First-principles data

Compound; Space group; System; Functional; Result
monoclinic FeRbS2; C2/c, No. 15; same cell size and shape as RbFeSe2; r2SCAN+rVV10; magnetic moment 0.00 μB/atom
tetragonal Ir2Nb2Sr; I4/mmm, No. 139; -; HSE06; "density of states within about 0.2 eV of the Fermi level 0.443 states/eV per atom; shear modulus (Hill average) 59.22 GPa; Young's modulus (Hill average) 156.4 GPa; elastic constant C11 252.4 GPa; elastic constant C12 123.2 GPa; elastic constant C13 99.91 GPa"